DFT results

[r2SCAN] Ca2Ni7AlP3 in I-4m2: plasma frequency = 3.45 eV, root-mean-square Fermi velocity = 3.62 ×10⁵ m/s, ρ·λ = 15.7 ×10⁻¹⁶ Ω m², lowest Drude plasma frequency = 1.06 eV, ωp,max = 4.16 eV, ρλ product along the best axis = 10.9 ×10⁻¹⁶ Ω m²
[r2SCAN] orthorhombic Zr2Se in Pnnm: plasma frequency = 2.16 eV, root-mean-square Fermi velocity = 2.41 ×10⁵ m/s, ρ·λ = 27.3 ×10⁻¹⁶ Ω m², lowest Drude plasma frequency = 1.57 eV, ωp,max = 2.82 eV, ρλ product along the best axis = 16.8 ×10⁻¹⁶ Ω m²
[r2SCAN] orthorhombic BaAu3GaAl in Cmcm: plasma frequency = 4.04 eV, root-mean-square Fermi velocity = 6.16 ×10⁵ m/s, ρ·λ = 19.9 ×10⁻¹⁶ Ω m², lowest Drude plasma frequency = 3.70 eV, ωp,max = 4.31 eV, ρλ product along the best axis = 18.5 ×10⁻¹⁶ Ω m²
[r2SCAN] TiTaFe2 in P4/mmm: plasma frequency = 4.98 eV, root-mean-square Fermi velocity = 4.99 ×10⁵ m/s, ρ·λ = 10.3 ×10⁻¹⁶ Ω m², lowest Drude plasma frequency = 4.94 eV, ωp,max = 5.06 eV, ρλ product along the best axis = 10.1 ×10⁻¹⁶ Ω m²
[r2SCAN] cubic ScZrMo4 in F-43m: plasma frequency = 4.90 eV, root-mean-square Fermi velocity = 4.59 ×10⁵ m/s, ρ·λ = 10.8 ×10⁻¹⁶ Ω m²
[r2SCAN] YMg2Ga in P4/mmm: plasma frequency = 4.90 eV, root-mean-square Fermi velocity = 6.84 ×10⁵ m/s, ρ·λ = 14.8 ×10⁻¹⁶ Ω m², lowest Drude plasma frequency = 4.16 eV, ωp,max = 5.24 eV, ρλ product along the best axis = 13.1 ×10⁻¹⁶ Ω m²
[r2SCAN] LaFe10Si2 in Immm: plasma frequency = 3.28 eV, root-mean-square Fermi velocity = 3.13 ×10⁵ m/s, ρ·λ = 17.9 ×10⁻¹⁶ Ω m², lowest Drude plasma frequency = 2.94 eV, ωp,max = 3.59 eV, ρλ product along the best axis = 15.9 ×10⁻¹⁶ Ω m²
[r2SCAN] orthorhombic YAlB4 in Pbam: plasma frequency = 4.02 eV, root-mean-square Fermi velocity = 7.44 ×10⁵ m/s, ρ·λ = 24.2 ×10⁻¹⁶ Ω m², lowest Drude plasma frequency = 3.19 eV, ωp,max = 5.29 eV, ρλ product along the best axis = 14.8 ×10⁻¹⁶ Ω m²